Formula  Space group  System  Method  Remark  Result
tetragonal Sc2C  I41/amd, tetragonal  cell parameters taken from Sc2O  DFT (r2SCAN)  doubtful  ρ(300 K) 70.2 μΩ cm
orthorhombic PdY  Cmcm, orthorhombic  -  BEEF-vdW  -  frequency of the lowest Γ-point optical mode (negative values denote imaginary frequencies) 87.76 cm-1
AgSnF6  P-1  -1.5% biaxial strain in the (001) plane  LAK  -  D(E) averaged from about 0.2 eV below to about 0.2 eV above E_F 0.615 states/eV per atom
monoclinic MgSr5O6  C2/m, monoclinic  -  hybrid DFT (HSE06)  -  computed lowest direct bandgap 4.965 eV